First-principles data

| Crystal | Symmetry | Method | Remark | Result |
|---|---|---|---|---|
| Li6Ac2AsP3 | Cm | PET-OMat-S (machine-learned potential) | - | isotropic shear modulus μ (Hill approximation) 37.68 GPa; modulus of elasticity (Hill average) 91.15 GPa; highest Gamma-point phonon wavenumber of the calculated cell 411.8 1/cm; formation energy referenced to the P-3m1 phases of Li₃AcP₂ and Li₃AcAs₂ 2.453 meV atom⁻¹; Poisson's ratio (Voigt–Reuss–Hill average) 0.210; longitudinal acoustic velocity (polycrystalline average) 4.656 km/s |
| Ir2Rh3NiPt | P-1 | PET-OMat-S (machine-learned potential) | - | isotropic shear modulus μ (Hill approximation) 134.6 GPa; modulus of elasticity (Hill average) 344.6 GPa; highest Gamma-point phonon wavenumber of the calculated cell 231.8 1/cm; formation energy referenced to the C2/m phases of Ir₂Rh₃Pt₂ and Ir₂Rh₃Ni₂ 0.111 meV atom⁻¹; Poisson's ratio (Voigt–Reuss–Hill average) 0.280; longitudinal acoustic velocity (polycrystalline average) 5.238 km/s |
| Ag₃CuP₄Se₄ | Pm, monoclinic | PET-OMat-S (machine-learned potential) | - | isotropic shear modulus μ (Hill approximation) 16.21 GPa; modulus of elasticity (Hill average) 43.99 GPa; highest Gamma-point phonon wavenumber of the calculated cell 395.8 1/cm; formation energy referenced to the Pnma phases of CuPSe and AgPSe 7.929 meV atom⁻¹; Poisson's ratio (Voigt–Reuss–Hill average) 0.357; longitudinal acoustic velocity (polycrystalline average) 3.785 km/s |
| ordered Cd₀.₈Hg₀.₂S₀.₂Se₀.₈ | Imm2, orthorhombic | PET-OMat-S (machine-learned potential) | - | isotropic shear modulus μ (Hill approximation) 15.20 GPa; modulus of elasticity (Hill average) 41.01 GPa; Poisson's ratio (Voigt–Reuss–Hill average) 0.349; longitudinal acoustic velocity (polycrystalline average) 3.401 km/s; transverse wave speed cT in a polycrystalline solid 1.639 km/s; θD from the mean sound velocity 178.0 K |
| ordered ZnTe₀.₂S₀.₄Se₀.₄ | P1, triclinic | Stillinger-Weber (force field) | - | isotropic shear modulus μ (Hill approximation) 34.12 GPa; modulus of elasticity (Hill average) 89.52 GPa; highest Gamma-point phonon wavenumber of the calculated cell 435.4 1/cm; formation energy referenced to the C2 phases of Zn₅S₃Se₂ and Zn₅Te₃Se₂ 14.08 meV atom⁻¹; Poisson's ratio (Voigt–Reuss–Hill average) 0.312; longitudinal acoustic velocity (polycrystalline average) 5.033 km/s |
| Sr2Ca6SiGe3 | Pm | PET-OMat-S+D3(BJ) (machine-learned potential) | - | isotropic shear modulus μ (Hill approximation) 22.77 GPa; modulus of elasticity (Hill average) 56.63 GPa; highest Gamma-point phonon wavenumber of the calculated cell 258.6 1/cm; formation energy referenced to the Pmc21 phases of SrCa₃Ge₂ and SrCa₃Si₂ 0.475 meV atom⁻¹; Poisson's ratio (Voigt–Reuss–Hill average) 0.244; longitudinal acoustic velocity (polycrystalline average) 4.544 km/s |
| Ni₄Rh | I4/mmm, tetragonal | DFT-r2SCAN | doubtful | isotropic shear modulus μ (Hill approximation) 109.2 GPa; modulus of elasticity (Hill average) 281.5 GPa; elastic modulus C11 382.9 GPa; elastic modulus C12 114.0 GPa; elastic modulus C13 177.1 GPa; elastic modulus C33 295.2 GPa |
| Bi₃Ga₃Zr₁₀ | P-62m, hexagonal | PET-OMat-S (machine-learned potential) | - | isotropic shear modulus μ (Hill approximation) 40.19 GPa; modulus of elasticity (Hill average) 106.5 GPa; elastic modulus C11 166.9 GPa; elastic modulus C12 104.0 GPa; elastic modulus C13 43.94 GPa; elastic modulus C33 198.8 GPa |